* a Si dangling bond (backed by three Si) with added F near the interface of nitrided SiO2 on Si(001), 1.4 Å into the Si from interface 1: r2SCAN (remark: one site in one model; shallow levels aren't counted; a lower structure may be missing) equilibrium charge state for any Fermi level position in the Si gap 0.00 e